First-principles data

[r2SCAN] half-Heusler PtScSb in F-43m, #216, neutral scandium vacancy, Sc-rich conditions: formation energy E_f = 3.58 eV